Calculations on HfMoS₄ (P6̄m2, no. 187) (-1% (0001) biaxial strain) with PBE+D3(BJ) (remark: doubtful) yield a mean density of states in a window of roughly ±0.2 eV centred on EF of 0.130 states/eV per atom.
Calculations on LiPdGa₂ (Fm3̄m, no. 225) with LDA yield a mean density of states in a window of roughly ±0.2 eV centred on EF of 0.234 states/eV per atom and an average Fermi velocity of 10.45 10⁵ m/s.
With LDA, we obtain for TaS₂ (P6₃/mmc, no. 194) (using the TaSe₂ cell parameters) a mean density of states in a window of roughly ±0.2 eV centred on EF of 0.800 states/eV per atom.
Calculations on a 2D sheet of VSn₂PtS₈ (in-plane εxx = εyy = +1.6%) with LDA yield a mean density of states in a window of roughly ±0.2 eV centred on EF of 0.300 states/eV per atom, a spin polarization around the Fermi energy of 87.45 %, a largest on-site spin moment of 0.830 Bohr magnetons, an energy relative to the unstrained structure of 4.850 meV per atom and an avg. in-plane σ2D (tension > 0) of 1.399 N/m.
Calculations on VSnAs₂Cl₂ (P2/m, no. 10) with LDA yield a mean density of states in a window of roughly ±0.2 eV centred on EF of 0.573 states/eV per atom, a spin polarization around the Fermi energy of 30.29 % and a largest on-site spin moment of 0.515 Bohr magnetons.
Calculations on epsilon-Cu3Sn (Pmmn) (at 3 GPa) with PBE (remark: doubtful: the k-mesh, or the interpolation on it, may be too coarse) yield a mean density of states in a window of roughly ±0.2 eV centred on EF of 0.280 states/eV per atom.
Calculations on MoReS₄ (P6̄m2, no. 187) with SCAN yield a mean density of states in a window of roughly ±0.2 eV centred on EF of 0.565 states/eV per atom.
Calculations on BiSb (P63/mmc) with RPBE yield a mean density of states in a window of roughly ±0.2 eV centred on EF of 0.412 states/eV per atom and an average Fermi velocity of 7.593 10⁵ m/s.
With PBEsol, we obtain for Ru₄RhCo₃ (Pmm2, no. 25) (-2% (001) biaxial strain) a mean density of states in a window of roughly ±0.2 eV centred on EF of 1.183 states/eV per atom, a spin polarization around the Fermi energy of 2.05 %, a largest on-site spin moment of 0.855 Bohr magnetons and a ⟨σ∥⟩ (tension positive) of -12.40 GPa.
Calculations on NaFeNb2O6 (P4/mmm) with PBEsol yield a mean density of states in a window of roughly ±0.2 eV centred on EF of 0.683 states/eV per atom, a spin polarization around the Fermi energy of -76.60 % and a largest on-site spin moment of 3.425 Bohr magnetons.
Calculations on a 2D sheet of YCI (in-plane εxx = εyy = +1.2%) with LDA yield a mean density of states in a window of roughly ±0.2 eV centred on EF of 0.284 states/eV per atom, an energy relative to the unstrained structure of 1.354 meV per atom and an avg. in-plane σ2D (tension > 0) of 1.207 N/m.
Calculations on ordered Sn₀.₅Ge₀.₅ (R3̄m, no. 166) with PBE (remark: doubtful) yield a mean density of states in a window of roughly ±0.2 eV centred on EF of 0.062 states/eV per atom.
With RPBE, we obtain for ZrMoS₄ (P6̄m2, no. 187) (+0.75% uniaxial strain parallel to [112̄0]) (remark: doubtful) a mean density of states in a window of roughly ±0.2 eV centred on EF of 0.169 states/eV per atom.
Calculations on HfTaTi₂Si₄ (Pmm2, no. 25) with PBE yield a mean density of states in a window of roughly ±0.2 eV centred on EF of 0.576 states/eV per atom.
With LAK, we obtain for In₂NSb (R3m, no. 160) (using the In₂NAs cell parameters) a mean density of states in a window of roughly ±0.2 eV centred on EF of 0.292 states/eV per atom and an average Fermi velocity of 4.311 10⁵ m/s.
Calculations on Cd₇Ge (P4/mmm, no. 123) with RPBE yield a mean density of states in a window of roughly ±0.2 eV centred on EF of 0.399 states/eV per atom.